Within r2SCAN meta-GGA, neutral Vac_Sr in SrCa3Zn2 [P4mm] (24-atom cell, μi = μi(pure element)) is found to have an E_f of 1.53 eV.
Neutral Vac_Fe in FeMoO4 [F-43m] (cell size N_atoms = 24) was studied in HSE06 hybrid DFT, where its density of states N(E) averaged over approximately EF ± 0.4 eV equals 0.142 states/eV per atom, its spin polarization near the Fermi level equals -100 %, its M_tot per cell equals 14 μB and its largest on-site spin moment equals 3.861 μB.